Q: What does DFT-r2SCAN give for an isolated 3.92 nm thick (111) slab of Cu [Fm-3m] (conduction along [1-21] at 300 K, 19 atomic planes thick) (remark: not checked against measurements)?
A: The ballistic conductance per unit width at E − EF = -0.2 eV is 54.0 G₀/nm, the ballistic conductance per unit width at E − EF = -0.1 eV is 54.4 G₀/nm, the ballistic conductance per unit width at E − EF = +0.1 eV is 55.0 G₀/nm and the ballistic conductance per unit width at E − EF = +0.2 eV is 55.0 G₀/nm.

Q: What does PBEsol on rescaled r2SCAN geometries give for an isolated 0.57 nm thick (110) slab of Al2Cu [I4/mcm] (5-layer slab, Al-terminated on both sides, outermost Al–Al interlayer spacing 1.35 Å before relaxation, transport along [1-1-1] at 300 K) (remark: not checked against measurements)?
A: The width-normalized ballistic conductance is 8.17 G₀/nm, the area-normalized ballistic conductance is 1.12 ×10¹⁵ S/m², the Sharvin conductance per unit area relative to the bulk value is 1.14 and the σ/σ_bulk in the constant relaxation time approximation with τ = τ_bulk is 0.799.

Task: estimate the DFT-r2SCAN result for an isolated 0.19 nm thick (100) slab of AlMo3 [Pm-3n] (1 atomic layer, both faces Al/Mo-terminated, 300 K, current along the more conductive in-plane <100> axis) (remark: not checked against measurements; magnetic here, unlike the bulk, perhaps spuriously; functionals differ widely on its moments).
Answer: ballistic conductance per unit width at E − EF = -0.2 eV 3.45 G₀/nm, ballistic conductance per unit width at E − EF = -0.1 eV 3.77 G₀/nm, ballistic conductance per unit width at E − EF = +0.1 eV 5.51 G₀/nm and ballistic conductance per unit width at E − EF = +0.2 eV 5.95 G₀/nm

Q: What does RPBE on rescaled r2SCAN geometries give for an isolated 2.3 nm thick (111) slab of Al [Fm-3m] (conduction along [1-21] at 300 K, 10 atomic planes thick) (remark: not checked against measurements)?
A: The width-normalized ballistic conductance is 34.6 G₀/nm, the area-normalized ballistic conductance is 1.14 ×10¹⁵ S/m², the Sharvin conductance per unit area relative to the bulk value is 0.771 and the σ/σ_bulk in the constant relaxation time approximation with τ = τ_bulk is 0.645.

Q: What does PBEsol + non-self-consistent spin-orbit coupling on rescaled r2SCAN geometries give for an isolated 0.77 nm thick (100) slab of Ir [Fm-3m] (slab of 4 atomic layers, ordered O adlayer (6.7 atoms/nm²) on the top surface, 300 K, transport along [001]) (remark: not checked against measurements)?
A: The ballistic conductance per unit width at E − EF = -0.2 eV is 13.3 G₀/nm, the ballistic conductance per unit width at E − EF = -0.1 eV is 12.4 G₀/nm, the ballistic conductance per unit width at E − EF = +0.1 eV is 12.5 G₀/nm and the ballistic conductance per unit width at E − EF = +0.2 eV is 11.9 G₀/nm.

Task: estimate the RPBE on rescaled r2SCAN geometries result for a free-standing 0.62 nm thick (111) film of NiSi2 [Fm-3m] (6 atomic layers, both faces Si-terminated and cut 0.78 Å above the next Ni layer, with 8 Cl atoms/nm² adsorbed in an ordered layer on the top face, 300 K, current along [10-1]) (remark: not checked against measurements).
Answer: width-normalized ballistic conductance 5.43 G₀/nm, area-normalized ballistic conductance 0.666 ×10¹⁵ S/m², Sharvin conductance per unit area relative to the bulk value 1.12 and σ/σ_bulk in the constant relaxation time approximation with τ = τ_bulk 0.985

Q: What does DFT-r2SCAN give for a free-standing 1.78 nm thick (10-10) film of TaN [P-6m2] (14 atomic layers, unlike faces with the top one Ta-terminated, 300 K, current along [0001]) (remark: not checked against measurements)?
A: The width-normalized ballistic conductance is 7.04 G₀/nm, the area-normalized ballistic conductance is 0.306 ×10¹⁵ S/m², the Sharvin conductance per unit area relative to the bulk value is 13.0 and the σ/σ_bulk in the constant relaxation time approximation with τ = τ_bulk is 12.4.

Q: What does DFT-r2SCAN give for an isolated 3.04 nm thick (110) slab of AlNi [Pm-3m] (conduction along [1-10] at 300 K, 15 atomic planes thick) (remark: not checked against measurements)?
A: The width-normalized ballistic conductance is 35.0 G₀/nm, the area-normalized ballistic conductance is 0.894 ×10¹⁵ S/m², the Sharvin conductance per unit area relative to the bulk value is 0.870 and the σ/σ_bulk in the constant relaxation time approximation with τ = τ_bulk is 0.775.

Q: What does DFT-r2SCAN give for an isolated 1.1 nm thick (100) slab of Mo [Im-3m] (slab of 7 atomic layers, ordered F adlayer (10.1 atoms/nm²) on the top surface, 300 K, transport along [011]) (remark: not checked against measurements; its moments are unsure; a lower magnetic state may have been missed)?
A: The width-normalized ballistic conductance is 11.6 G₀/nm, the area-normalized ballistic conductance is 0.814 ×10¹⁵ S/m², the Sharvin conductance per unit area relative to the bulk value is 0.707 and the σ/σ_bulk in the constant relaxation time approximation with τ = τ_bulk is 0.355.

Q: What does PBEsol on rescaled r2SCAN geometries give for an isolated 0.75 nm thick (100) slab of AlRu [Pm-3m] (conduction along [011] at 300 K, 5 layers of atoms, each face ending in aluminum) (remark: not checked against measurements)?
A: The width-normalized ballistic conductance is 4.66 G₀/nm, the area-normalized ballistic conductance is 0.485 ×10¹⁵ S/m², the Sharvin conductance per unit area relative to the bulk value is 0.354 and the σ/σ_bulk in the constant relaxation time approximation with τ = τ_bulk is 0.452.

Q: What does PBEsol on rescaled r2SCAN geometries give for an isolated 0.38 nm thick (110) slab of CoSi2 [Fm-3m] (conduction along [001] at 300 K, 2 atomic planes thick) (remark: not checked against measurements)?
A: The ballistic conductance per unit width at E − EF = -0.2 eV is 3.41 G₀/nm, the ballistic conductance per unit width at E − EF = -0.1 eV is 3.32 G₀/nm, the ballistic conductance per unit width at E − EF = +0.1 eV is 2.68 G₀/nm and the ballistic conductance per unit width at E − EF = +0.2 eV is 2.61 G₀/nm.

Q: What does RPBE on rescaled r2SCAN geometries give for an isolated 1.87 nm thick (110) slab of Ta [Im-3m] (conduction along [001] at 300 K, 8 atomic planes thick) (remark: not checked against measurements)?
A: The ballistic conductance per unit width at E − EF = -0.2 eV is 41.6 G₀/nm, the ballistic conductance per unit width at E − EF = -0.1 eV is 41.1 G₀/nm, the ballistic conductance per unit width at E − EF = +0.1 eV is 37.3 G₀/nm and the ballistic conductance per unit width at E − EF = +0.2 eV is 34.3 G₀/nm.

Task: estimate the PBEsol on rescaled r2SCAN geometries result for an isolated 0.68 nm thick (11-20) slab of Ru [P63/mmc] (conduction along [1-100] at 300 K, 5 atomic planes thick) (remark: not checked against measurements; functionals differ widely on its moments).
Answer: width-normalized ballistic conductance 7.14 G₀/nm, area-normalized ballistic conductance 0.822 ×10¹⁵ S/m², Sharvin conductance per unit area relative to the bulk value 0.580 and σ/σ_bulk in the constant relaxation time approximation with τ = τ_bulk 0.216

Q: What does DFT-r2SCAN give for an isolated 0.8 nm thick (0001) slab of MoP [P-6m2] (conduction along [11-20] at 300 K, 5 layers of atoms, each face ending in molybdenum) (remark: not checked against measurements; magnetic here, unlike the bulk, perhaps spuriously; functionals differ widely on its moments)?
A: The width-normalized ballistic conductance is 7.11 G₀/nm, the area-normalized ballistic conductance is 0.693 ×10¹⁵ S/m², the Sharvin conductance per unit area relative to the bulk value is 1.16, the σ/σ_bulk in the constant relaxation time approximation with τ = τ_bulk is 0.734 and the percentage of ballistic conductance carried by majority-spin electrons is 42 %.

Q: What does PBEsol + non-self-consistent spin-orbit coupling on rescaled r2SCAN geometries give for an isolated 1.14 nm thick (100) slab of Rh [Fm-3m] (conduction along [011] at 300 K, 6 atomic planes thick) (remark: not checked against measurements)?
A: The ballistic conductance per unit width at E − EF = -0.2 eV is 26.2 G₀/nm, the ballistic conductance per unit width at E − EF = -0.1 eV is 25.6 G₀/nm, the ballistic conductance per unit width at E − EF = +0.1 eV is 24.5 G₀/nm and the ballistic conductance per unit width at E − EF = +0.2 eV is 25.2 G₀/nm.

Task: estimate the RPBE on rescaled PBEsol geometries result for an isolated 0.8 nm thick (110) slab of AlCo [Pm-3m] (slab of 4 atomic layers, ordered F adlayer (8.9 atoms/nm²) on the top surface, 300 K, transport along [1-10]) (remark: not checked against measurements).
Answer: width-normalized ballistic conductance 4.60 G₀/nm, area-normalized ballistic conductance 0.438 ×10¹⁵ S/m², Sharvin conductance per unit area relative to the bulk value 1.05, σ/σ_bulk in the constant relaxation time approximation with τ = τ_bulk 0.436 and ballistic conductance relative to the clean film along the same crystal direction 0.799

Task: estimate the PBEsol + non-self-consistent spin-orbit coupling on rescaled r2SCAN geometries result for an isolated 1.51 nm thick (0001) slab of Os [P63/mmc] (conduction along [1-100] at 300 K, 7 atomic planes thick) (remark: not checked against measurements).
Answer: width-normalized ballistic conductance 24.9 G₀/nm, area-normalized ballistic conductance 1.28 ×10¹⁵ S/m², Sharvin conductance per unit area relative to the bulk value 1.17 and σ/σ_bulk in the constant relaxation time approximation with τ = τ_bulk 1.01

Q: What does PBEsol on rescaled r2SCAN geometries give for an isolated 2.36 nm thick (111) slab of Al3Sc [Pm-3m] (conduction along [10-1] at 300 K, 10 atomic planes thick) (remark: not checked against measurements)?
A: The width-normalized ballistic conductance is 12.1 G₀/nm, the area-normalized ballistic conductance is 0.400 ×10¹⁵ S/m², the Sharvin conductance per unit area relative to the bulk value is 0.693 and the σ/σ_bulk in the constant relaxation time approximation with τ = τ_bulk is 0.419.

Task: estimate the RPBE on rescaled r2SCAN geometries result for an isolated 1.09 nm thick (112) slab of NbP [I41md] (Nb-terminated upper face, dissimilar lower face, 10 atomic layers, I ∥ [11-1] at 300 K) (remark: not checked against measurements; functionals differ widely on its moments).
Answer: ballistic conductance per unit width at E − EF = -0.2 eV 3.18 G₀/nm, ballistic conductance per unit width at E − EF = -0.1 eV 2.91 G₀/nm, ballistic conductance per unit width at E − EF = +0.1 eV 2.82 G₀/nm and ballistic conductance per unit width at E − EF = +0.2 eV 3.70 G₀/nm

Q: What does r2SCAN on rescaled PBEsol geometries give for an isolated 0.45 nm thick (111) slab of Pt [Fm-3m] (conduction along [10-1] at 300 K, 2 atomic planes thick) (remark: not checked against measurements)?
A: The width-normalized ballistic conductance is 11.9 G₀/nm, the area-normalized ballistic conductance is 2.02 ×10¹⁵ S/m², the Sharvin conductance per unit area relative to the bulk value is 0.996 and the σ/σ_bulk in the constant relaxation time approximation with τ = τ_bulk is 0.938.

Q: What does RPBE on rescaled r2SCAN geometries give for a free-standing 0.68 nm thick (110) film of MoSi2 [I4/mmm] (3 atomic layers, with 5.6 O atoms/nm² adsorbed in an ordered layer on the top face, 300 K, current along [1-10]) (remark: not checked against measurements)?
A: The ballistic conductance per unit width at E − EF = -0.2 eV is 3.78 G₀/nm, the ballistic conductance per unit width at E − EF = -0.1 eV is 3.06 G₀/nm, the ballistic conductance per unit width at E − EF = +0.1 eV is 3.62 G₀/nm and the ballistic conductance per unit width at E − EF = +0.2 eV is 3.78 G₀/nm.

Task: estimate the RPBE on rescaled r2SCAN geometries result for an isolated 0.42 nm thick (110) slab of AlIr [Pm-3m] (conduction along [1-10] at 300 K, 2 atomic planes thick) (remark: not checked against measurements).
Answer: ballistic conductance per unit width at E − EF = -0.2 eV 7.03 G₀/nm, ballistic conductance per unit width at E − EF = -0.1 eV 7.48 G₀/nm, ballistic conductance per unit width at E − EF = +0.1 eV 7.33 G₀/nm and ballistic conductance per unit width at E − EF = +0.2 eV 6.77 G₀/nm

Q: What does DFT-r2SCAN give for a free-standing 1.89 nm thick (110) film of RhAl [Pm-3m] (9 atomic layers, 300 K, current along [001]) (remark: not checked against measurements)?
A: The width-normalized ballistic conductance is 12.8 G₀/nm, the area-normalized ballistic conductance is 0.525 ×10¹⁵ S/m², the Sharvin conductance per unit area relative to the bulk value is 1.12 and the σ/σ_bulk in the constant relaxation time approximation with τ = τ_bulk is 0.915.

Task: estimate the RPBE on rescaled r2SCAN geometries result for an isolated 4.04 nm thick (110) slab of W [Im-3m] (conduction along [1-1-1] at 300 K, 18 atomic planes thick) (remark: not checked against measurements).
Answer: ballistic conductance per unit width at E − EF = -0.2 eV 44.8 G₀/nm, ballistic conductance per unit width at E − EF = -0.1 eV 45.1 G₀/nm, ballistic conductance per unit width at E − EF = +0.1 eV 51.8 G₀/nm and ballistic conductance per unit width at E − EF = +0.2 eV 57.4 G₀/nm